Computed values

P substituting for Sc at the Σ3 (112)[1-10] symmetric tilt grain boundary in L12 Al3Sc, 0.61 solute atoms per nm²; PBEsol (remark: not checked against measurements); segregation energy from the same sort of site in bulk Al3Sc (negative if bound) (most stable site) -1.98 eV
splitting of Ge(OH)3-OGe(OH)3 (GeO2 model cluster) at the Ge–O bond by H2O2 (its O–O bond remaining unbroken) under aqueous conditions, 3 further explicit waters, etchant at 1 mol/L, associative path; r2SCAN-D4/SMD//B3LYP-D4 (remark: this method missed its lab check; the change with temperature is unreliable); log10 of the Eyring rate per bond in s⁻¹ (80 °C, 1 mol/L of etchant) 5.9
wurtzite ZnO [P6_3mc], zinc-site copper complexed with the oxygen vacancy, charge +2, spin 1/2, about Cs symmetry; HSE06; net spin on all the Cu atoms 0.73 electrons; net spin on all the O atoms 0.26 electrons; net spin on all the Zn atoms 0.01 electrons
HfN [Fm-3m], randomly placed S atoms on N sites, 12.0 per 100 lattice sites, or 24% of the N sites; PBEsol; root-mean-square displacement of the atoms from their lattice sites 0.19 Å; largest principal strain against the perfect crystal at equal volume (in any cell, uncertain by up to 2 points) 0.6 %
2H-AlN, nitrogen-site carbon complexed with aluminum-site germanium, in its lowest form at each charge; DD-r2SCAN (remark: not checked against measurements); relaxation volume (charge 0) 4.0 Å³; slope of the formation energy with tensile biaxial strain in the (001) plane (charge 0) -71 meV/%; slope of the formation energy with tensile strain under uniaxial stress along [100] (charge 0, minimum over orientations) -26 meV/%; slope of the formation energy with tensile strain under uniaxial stress along [100] (charge 0, maximum over orientations) -23 meV/%
amorphous indium gallium zinc oxide with an atomic ratio of In:Ga:Zn = 1:1:2, H atom (of a hydroxyl; nearest O at 0.975 and 2.00 Å; its O has Zn at 2.09 Å (which has 4 O), In at 2.32 Å (5 O)) at an O vacancy holding two H (charge +2; as one H on metal and a hydroxyl; the missing O was bonded to 3 In and 1 Zn; nearest metals Zn at 1.9 Å, In at 2.0 Å, In at 2.3 Å, In at 2.9 Å and Zn at 3.7 Å); LAK on r2SCAN geometries (remark: such values missed their lab check, which had only other elements; a learned potential made the glass); quadrupole coupling C_Q of ²H 0.273 MHz; field-gradient asymmetry η 0.03
acidic In–P hydrolysis (cluster: InCl2(H2O)-PH2, model for: InP, etchant: aq. H3O⁺), 3 further explicit waters, etchant at 1 mol/L, hydrolysis; LC-ωPBE-D3(BJ)/SMD//B3LYP-D4 (remark: this method missed its lab check; the metal has fewer neighbors than in many solids, so may react far more easily than its film; the metal may hold too few waters; ωB97M-V's barriers on metals are below measured ones); Gibbs energy barrier at 25 °C (largest rise from the reactants or any minimum reached first) 62.6 kJ/mol; log10 of the Eyring rate per bond in s⁻¹ (25 °C, 1 mol/L of etchant) 1.8
Ag at the Σ7 (321)[-111] symmetric tilt grain boundary in fcc Cu, substituting for Cu, 4.18 solute atoms per nm²; r2SCAN + Landauer transport (remark: this method missed its lab check on pure metals' clean boundaries; the solute changed the boundary's structure; may not be converged); specific resistance added to the clean boundary's 0.030 fΩ m²; specific resistance 0.186 fΩ m²; mean electron reflection probability 17.6 %; Landauer conductance per area 0.9433 ×10¹⁵ S/m²
an O vacancy in amorphous In-Ga-Zn oxide (In:Ga:Zn = 4:1:1), mean over samples; r2SCAN (remark: a learned potential made the glass; not checked against measurements; the RPA puts such levels lower in energy; some of its traps are shallow in r2SCAN, and may ionise in a larger cell); transition level below conduction band (+2/0, between each charge's most stable site) -0.64 eV
WSi2 [I4/mmm], free-standing 0.58 nm diameter [110] nanowire, 9 atoms per repeat, as W3Si6; PBEsol on rescaled r2SCAN geometries (remark: partly reconstructed from the ideal cut); density of states at the Fermi level 1.05 states/(eV atom)
amorphous SiO2 with 4.1 OH per 100 Å² of surface, GeCl4 adsorbed, 1.45 nm² cell; transition-state theory on rev-vdW-DF2//r2SCAN+rVV10 (remark: not checked against measurements; one patch of a glass that a learned potential made; the reference surface relaxed to a lower form; the slab has a lower form); Arrhenius activation energy of molecular desorption (250 °C) 0.45 eV; log10 of the rate constant of molecular desorption in s⁻¹ (150 °C) 10.6; log10 of the rate constant of molecular desorption in s⁻¹ (250 °C) 11.6; log10 of the rate constant of molecular desorption in s⁻¹ (350 °C) 12.3; log10 of the rate constant of molecular desorption in s⁻¹ (450 °C) 12.8
the gas-phase reaction HCl + SiH(OSiH3)3 → H2 + SiCl(OSiH3)3, second reactant: a molecular model of a hydride; surface modeled: silica; transition-state theory with Eckart tunneling on PBE0-D3(BJ)//ωB97X-D3(BJ) (remark: not checked against measurements); log10 of the rate constant in cm³ molecule⁻¹ s⁻¹ (100 °C, high-pressure limit) -30.7; log10 of the rate constant in cm³ molecule⁻¹ s⁻¹ (200 °C, high-pressure limit) -27.0; log10 of the rate constant in cm³ molecule⁻¹ s⁻¹ (300 °C, high-pressure limit) -24.6; log10 of the rate constant in cm³ molecule⁻¹ s⁻¹ (400 °C, high-pressure limit) -22.8
an isolated pair of neutral Mo and Sb atoms, lowest electronic state found, head-on collision, by centre-of-mass energy; scalar-relativistic PBE0 (remark: not checked against measurements); distance of closest approach (at 1000 eV) 0.704 Å; distance of closest approach (at 3000 eV) 0.504 Å
C [Fd-3m], substitutional sulfur, charge +1, 1 unpaired electron; r2SCAN; on-site force constant of S (softest direction) 36.4 eV/Å²; on-site force constant of S (intermediate direction) 50.4 eV/Å²; on-site force constant of S (stiffest direction) 50.4 eV/Å²
chlorine–bismuth neutral-atom pair in isolation, lowest electronic state found, relative to the separate atoms; scalar-relativistic PBE0 (remark: not checked against measurements; lacks spin-orbit coupling, which matters here); interaction energy (1.6 Å apart) 13.78 eV; interaction energy (1.8 Å apart) 3.663 eV; interaction energy (2 Å apart) -0.836 eV; interaction energy (2.2 Å apart) -2.609 eV
InGaZnO4 (amorphous), Ga atom (bonded to 5 O; 3.63 Å from the defect) at interstitial H (charge -1; as a hydroxyl; nearest metals Ga at 2.4 Å, In at 2.6 Å, Ga at 2.7 Å, Zn at 2.8 Å and In at 3.3 Å); r2SCAN (remark: such values missed their lab check; a learned potential made the glass; it may ionize in a larger cell; metals trap two of the electrons, and in HSE06 such forms are almost never as stable as charge +1); quadrupole coupling C_Q of ⁷¹Ga 18.2 MHz; field-gradient asymmetry η 0.40
gaseous TaF5(NMe3), name: pentafluoro(trimethylamine)tantalum; ωB97M-V//ωB97X-D3(BJ); change in the cation's energy on relaxing from the neutral's geometry (the cation is in loosely held pieces) -2.34 eV
wurtzite CoO(0001) with 5.7 bridging OH per nm² (a model of native cobalt oxide), tetrakis(dimethylamido)hafnium adsorbed on a full inhibitor layer of acetic acid (bound by AcOH + OH* → C2H3O2* + H2O; 5.7 per nm²), 1.40 nm² cell, gas at 10 Pa; transition-state theory on rev-vdW-DF2//r2SCAN+rVV10 (remark: not checked against measurements; this method nearly closes the oxide's gap; with estimated vibrations); log10 of the equilibrium fractional coverage by the intact molecule, ignoring reactions (250 °C) -12.2
Au [Fm-3m], Os on Au's site at the top of the slip by 1/6[11-2] on (111); PBEsol on r2SCAN geometries (remark: not checked against measurements; this method finds another magnetic state); segregation energy (on the site nearest the fault plane, negative if bound) 0.175 eV; segregation energy (on the lowest site near the fault, negative if bound) 0.011 eV
BaTiO3 perovskite, (001) film at 0% biaxial strain, space group R3m, pseudocubic axes a ≤ b; PBEsol on r2SCAN+rVV10 geometries (remark: this method missed its lab check); optical permittivity along a 5.93; optical permittivity along b 5.93; optical permittivity along c 5.94
Rh(CH2CHCH2)(ads) → Rh(ads) + CH2CHCH2(ads) on Rh(211); RPBE//rev-vdW-DF2 (remark: no saddle was found on the path; the top lies below the separated reactants or products); energy of the proposed path's top above the adsorbed reactant -0.04 eV
iodine incorporated at one Si lattice site 4.2 Å beneath the TaSi2(10-12) surface (Si-terminated); rev-vdW-DF2 (remark: this method missed its lab check on pure metals); substitution energy (I taken from gaseous HI minus ½ H2, Si returned to solid Si) 3.53 eV
bare Ru(0001) surface, reaction AlCl3 → AlCl2* + Cl* (dissociative adsorption), 1.01 nm² cell; rev-vdW-DF2//r2SCAN+rVV10 (remark: r2SCAN+rVV10 missed its lab check on barriers; a barrierless path may exist); activation barrier (from the adsorbed state) 0.04 eV; transition-state energy (relative to the separated reactants) -2.24 eV; reverse barrier 0.32 eV
gaseous As(SiH3)2, name: bis(silyl)arsenic; ωB97X-D3(BJ); Hirshfeld charge on the As atom -0.03 e; Hirshfeld charge on each silyl ligand 0.02 e; Hirshfeld spin population on the As atom 0.82; Hirshfeld spin population on each silyl ligand 0.09